Calculated properties

1. AlGaAgNi (F-43m): r²SCAN E_f -0.1 eV/atom
2. NiCa4 (Pm-3m): r²SCAN-L E_f 0.0 eV/atom
3. Cd3Sn2S2Te3 (R-3m): GGA-PBEsol E_f -0.3 eV/atom
4. Sn2NbCa3O9 (P-3m1): vdW-DF-cx (remark: doubtful: it includes the strain energy of another functional's geometry) E_f -2.4 eV/atom